First-principles data

YPt6Sn in P4/mmm by r2SCAN -> bulk modulus 202 GPa
calcium diiodide in P-3m1, no. 164 by r2SCAN+rVV10 -> elastic constant (C11) 33.1 GPa, elastic constant (C12) 8.7 GPa, elastic constant (C13) 7.3 GPa, elastic constant (C33) 19.3 GPa, elastic constant (C44) 5.8 GPa, elastic constant (C14) -2.4 GPa
Y12Pt6In in Im-3, no. 204 by r2SCAN -> states at Fermi level with spin-orbit coupling 0.81 per eV per atom
TlMnICl2 in P21/m, no. 11 by HSE06 -> theoretical least direct gap 4.23 eV, theoretical band gap with spin-orbit coupling 3.75 eV
Sr8La3Ru3O21 in P1, no. 1 by r2SCAN -> electrons per atom (filled shells, La 5d) 1.2, band centre from the valence band top (filled shells, La 5d) -2.63 eV, electrons per atom (filled shells, La 4f) 0.2, band centre from the valence band top (filled shells, La 4f) -1.70 eV, electrons per atom (filled shells, Ru 4d) 5.5, band centre from the valence band top (filled shells, Ru 4d) -4.52 eV
CaTiF5 in P21/c, no. 14 by HSE06 -> theoretical least direct gap 3.31 eV
C4H13N3NiO6V2 in P-1, no. 2 by r2SCAN+rVV10 -> bulk over shear modulus 1.89, longitudinal sound speed 3.86 km/s, transverse sound speed 2.15 km/s, mean sound speed 2.39 km/s, Debye temperature 338 K, minimum lattice thermal conductivity 1.0 W/(m K)
TlAgS3 in Pnma, no. 62 by r2SCAN+rVV10 -> formation energy -0.12 eV/atom